tetragonal GaInRh₂(001) surface (P4/mmm, No. 123) by r2SCAN meta-GGA → surface energy 1.46 J/m²
rhombohedral GaLa₂Rh₃(0001) surface (R-3m, No. 166) by the study of adsorption in HSE06 (starting from r²SCAN's structures) → adsorption energy of CO by HSE06 -2.64 eV
post-perovskite IrNaO₃ by r2SCAN meta-GGA → calculated band gap 0.00 eV
trigonal Bi₂LaLi₂Na (P-3m1, No. 164), point defect Coᵢ by r²SCAN+rVV10, against HSE06's band edges → defect's donor level, below the conduction-band bottom 0.31 eV, defect's deepest level, from the nearer band edge 0.14 eV
orthorhombic Ca₃PbSe₄ (Pmmm, No. 47) by HSE06 hybrid DFT → calculated band gap 2.44 eV
rhombohedral praseodymium aluminate by r2SCAN meta-GGA (remark: 4f moments left out) → net magnetic moment 0.00 μB per atom
tetragonal AsBaFZn (P4/nmm, No. 129) by r²SCAN+rVV10 → formation energy -2.14 eV per atom
L12 Pd₃Sn (Pm-3m, No. 221) by r²SCAN+rVV10 → net magnetic moment 0.00 μB per atom